First-principles data

IrCl3 adsorbed on Si-terminated IrSi(011) (axes b < a < c) precovered with 7.6 CH3 per nm², 1.57 nm² cell
functional: rev-vdW-DF2
remark: the layer rearranges into a higher form than its reference, and a lower one may exist; it may split as it lands
d(Ir_ads–Si_surf), shortest: 2.21 Å
shortest Ir-Ir bond length at the adsorbate/surface interface: 2.67 Å
d(Cl_ads–Si_surf), shortest: 2.27 Å
maximum Ir-Cl bond length within the adsorbate: 2.60 Å